compound, case, theory, remark, result
a-SiO2 (4.1 OH/nm²), "reaction O-H* + HfCp(OMe)3 → O-Hf(C5H5)(OMe)2* + MeOH (HfCp(OMe)3 = (cyclopentadienyl)trimethoxohafnium) at a full inhibitor layer of (dimethylamino)trimethylsilane (bound by SiMe3(NMe2) + H* → SiC3H9* + C2H7N; 2.8 per nm²), 1.45 nm² cell, gas at 10 Pa", transition-state theory on HSE06-D3(BJ)//r2SCAN+rVV10, not checked against measurements; one patch of a glass that a learned potential made; the slab has a lower form; with estimated vibrations, "activation energy for reaction out of the adsorbed state from the Arrhenius equation at 250 °C 1.47 eV; log k (base 10, k in s⁻¹) for the surface reaction from the adsorbed state at 250 °C -6.9; decadic logarithm of the reverse reaction rate constant, k in s⁻¹, at 250 °C 10.0; log10 γ (γ = reaction probability per collision) at 250 °C -18.9"
bare (110) face of tungsten, "reaction Mo(CO)6 → Mo(CO)5* + CO* at a full inhibitor layer of trichloro(propyl)silane (bound by Si(nPr)Cl3 → SiC3H7* + 3 Cl*; 1.3 per nm²), 1.48 nm² cell, gas at 10 Pa", transition-state theory on r2SCAN+rVV10, "not checked against measurements; an unconfirmed saddle; the inhibitors move aside, over an unknown barrier; with estimated vibrations", "activation energy for reaction out of the adsorbed state from the Arrhenius equation at 250 °C 0.45 eV; log10 of the attempt frequency for reaction from the adsorbed state in s⁻¹ at 250 °C 13.1; log k (base 10, k in s⁻¹) for the surface reaction from the adsorbed state at 250 °C 8.8; decadic logarithm of the reverse reaction rate constant, k in s⁻¹, at 250 °C 6.9; log10 of the forward rate per site in s⁻¹ at 250 °C, ignoring the reverse reaction 4.2"
"amorphous Si3N4, surface groups: 4.3 NH2/nm² + 4.3 NH/nm²", "reaction [C2F3O2]* + Mo(CO)6 → [C2F3O2]Mo(CO)5* + CO at a full inhibitor layer of CF3COOH (bound by CF3COOH + NH2* → C2O2F3* + NH3; 3.4 per nm²), less one molecule per cell,, 1.16 nm² cell, gas at 10 Pa", transition-state theory on optB88-vdW//r2SCAN+rVV10, not checked against measurements; its edge-sharing tetrahedra may be unusually reactive; one patch of a glass that a learned potential made; the slab has a lower form; with estimated vibrations, "activation energy for reaction out of the adsorbed state from the Arrhenius equation at 250 °C 1.47 eV; log k (base 10, k in s⁻¹) for the surface reaction from the adsorbed state at 250 °C -1.3; decadic logarithm of the reverse reaction rate constant, k in s⁻¹, at 250 °C 7.7; activation energy from the local Arrhenius slope for gaseous product desorption at 250 °C 0.21 eV; log10 of the desorption rate constant of the gaseous product in s⁻¹ at 250 °C 12.3; log10 γ (γ = reaction probability per collision) at 250 °C -10.7"
bare (0001) face of ruthenium, "reaction HfCl4 → HfCl3* + Cl* at a full inhibitor layer of (dimethylamino)trimethylsilane (bound by SiMe3(NMe2) → SiC5H14N* + ½ H2; 1.9 per nm²), 1.57 nm² cell, gas at 10 Pa", transition-state theory on rev-vdW-DF2//r2SCAN+rVV10, "not checked against measurements; from a constrained structure, not a true saddle; the inhibitors move aside, over an unknown barrier; the top may be a constrained point on the way into the layer; with estimated vibrations", "activation energy for reaction out of the adsorbed state from the Arrhenius equation at 250 °C 0.78 eV; log k (base 10, k in s⁻¹) for the surface reaction from the adsorbed state at 250 °C 5.4; decadic logarithm of the reverse reaction rate constant, k in s⁻¹, at 250 °C -3.5; log10 γ (γ = reaction probability per collision) at 250 °C -8.8"
amorphous Al2O3 with 7.2 OH per nm², "reaction O-H* + Ru(EtCp)2 → O-Ru(EtCp)* + EtCpH (Ru(EtCp)2 = bis(ethylcyclopentadienyl)ruthenium) at a full inhibitor layer of (dimethylamino)trimethylsilane (bound by SiMe3(NMe2) + H* → SiC3H9* + C2H7N; 2.7 per nm²), less one molecule per cell,, 1.11 nm² cell, gas at 10 Pa", transition-state theory on HSE06-D3(BJ)//r2SCAN+rVV10, not checked against measurements; an unconfirmed saddle; one patch of a glass that a learned potential made; the slab has a lower form; with estimated vibrations, "activation energy for reaction out of the adsorbed state from the Arrhenius equation at 250 °C 3.06 eV; log k (base 10, k in s⁻¹) for the surface reaction from the adsorbed state at 250 °C -17.6; decadic logarithm of the reverse reaction rate constant, k in s⁻¹, at 250 °C 1.6; log10 γ (γ = reaction probability per collision) at 250 °C -26.8"
a-HfO2 (6.7 OH/nm²), "reaction C4H4N* + H2O → pyrrole + OH* at a full inhibitor layer of pyrrole (bound by pyrrole + OH* → C4H4N* + H2O; 3.3 per nm²), 1.19 nm² cell, gas at 10 Pa", transition-state theory on rev-vdW-DF2//r2SCAN+rVV10, r2SCAN+rVV10 missed its lab check on layers' densities and losses; a higher saddle may lie on the way; one patch of a glass that a learned potential made, "activation energy for reaction out of the adsorbed state from the Arrhenius equation at 250 °C 0.54 eV; log k (base 10, k in s⁻¹) for the surface reaction from the adsorbed state at 250 °C 6.9; decadic logarithm of the reverse reaction rate constant, k in s⁻¹, at 250 °C 4.8; log10 γ (γ = reaction probability per collision) at 250 °C -1.6"
clean TiN(100), "reaction Ru(dmbd)(CO)3 → Ru(dmbd)(CO)2* + CO* (Ru(dmbd)(CO)3 = tricarbonyl(2,3-dimethylbutadiene)ruthenium) at a full inhibitor layer of butanal (bound by butanal → C4H7O* + ½ H2; 5.6 per nm²), less one molecule per cell,, 1.78 nm² cell, gas at 10 Pa", transition-state theory on r2SCAN+rVV10, "not checked against measurements; a higher saddle may lie on the way; a spectator ligand has slipped on or left its metal; from a constrained structure, not a true saddle; its electronic state is in doubt; with estimated vibrations", "activation energy for reaction out of the adsorbed state from the Arrhenius equation at 250 °C 1.96 eV; log10 of the attempt frequency for reaction from the adsorbed state in s⁻¹ at 250 °C 11.8; log k (base 10, k in s⁻¹) for the surface reaction from the adsorbed state at 250 °C -7.1; log10 of the forward rate per site in s⁻¹ at 250 °C, ignoring the reverse reaction -16.4"
bare Cu(111), "reaction Ru(EtCp)2 → C14H17Ru* + H* (by C-H scission; Ru(EtCp)2 = bis(ethylcyclopentadienyl)ruthenium) at a full inhibitor layer of ethanol (bound by EtOH → C2H5O* + ½ H2; 4.7 per nm²), 1.48 nm² cell, gas at 10 Pa", transition-state theory on optB88-vdW//r2SCAN+rVV10, "not checked against measurements; an unconfirmed saddle; the inhibitors move aside, over an unknown barrier; with estimated vibrations", "activation energy for reaction out of the adsorbed state from the Arrhenius equation at 250 °C 1.61 eV; log k (base 10, k in s⁻¹) for the surface reaction from the adsorbed state at 250 °C -1.7; decadic logarithm of the reverse reaction rate constant, k in s⁻¹, at 250 °C 6.3; log10 γ (γ = reaction probability per collision) at 250 °C -13.8"